{"compound": "C2Ti3(10-12)", "space_group": "P-3m1", "method": "r²SCAN", "surface energy [J/m²]": 1.98}